First-principles data

DD-PBE0 run on O-site Cl dopant in low-density a-InGaZnO4 (4.75 g/cc), on O site, pre-defect bond distances to Zn/In/In = 2.06/2.07/2.09 Å (remark: a learned potential made the glass; not checked against measurements; one site in one model; one of its charges may have a lower form; the ion has left its site, so it's more like an interstitial near a neutral vacancy; includes a lasting rearrangement of the glass) finished: charge-state transition level (+/-) under the CBM = 0.69 eV